## AuSrBa2 (Amm2)
HSE results
mean atomic volume: 49 Å^3/atom

## SnPd2Lu (Fm-3m)
HSE results
frequency of the lowest Γ-point optical mode (negative values denote imaginary frequencies): 67.97 1/cm

## KRbSe (F-43m)
rSCAN results
me*: 0.33 mₑ

## PtRu3Mo2W2 (Cmm2)
HISS+SOC results
electronic density of states near the Fermi level (within about 0.2 eV): 0.707 states/eV per atom

## Ti2Hf2C (P-3m1)
LAK results
electronic density of states near the Fermi level (within about 0.2 eV): 0.657 states/eV per atom

## MoW2TaN4 (Pmm2)
PBEsol+DMFT results
maximum PM-phase persistent d-shell moment: 0.105 μ_B
largest instantaneous d-shell moment m_inst: 1.695 μ_B
quasiparticle mass renormalization: 1.048

## B4N2PAs (R3m), uniaxial strain ε = +0.8% along [11-20]
GFN1-xTB (tight binding) results
mean atomic volume: 9 Å^3/atom

## Mn4BC (I422)
HSE03 results
mean atomic volume: 8 Å^3/atom

## Ti3Se2S4 (C2/m), at 2 GPa
r²SCAN+D3(BJ) results
maximum distance from Se to its first-shell neighbors: 2.535 Å
relative change in volume ΔV/V0: -4.991 %

## WRh3 (P63/mmc)
r²SCAN+rVV10 results
formation energy from the elements: -0.3 eV atom⁻¹

## YbOCl (R-3m), at 6 GPa
rVV10 results
mean atomic volume: 17 Å^3/atom

## AlAuTe2 (I-42d)
PBEsol+SOC results
remark: doubtful: the gap is so narrow that the bands may be crossed or inverted
computed Eg (direct): 0.083 eV

## Hg2MgSe2Te (Cmc2_1)
GGA-PBEsol results
mean atomic volume: 30 Å^3/atom

## YCuOSe (P4/nmm), at 10 GPa
r²SCAN results
total (electronic + ionic) dielectric constant: 15

## Ag2ScSr (P4/mmm)
HSE results
remark: doubtful: the average over energy may be far from the value at the Fermi level itself, and can even change the other way
electronic density of states near the Fermi level (within about 0.2 eV): 0.714 states/eV per atom

## Ti2InC (P63/mmc), +1.2% biaxial strain in the (10-10) plane
HSE results
computed bandgap: 0.0 eV
experiment: unstrained Ti2InC (P63/mmc): band gap = 0 eV (a metal, no gap)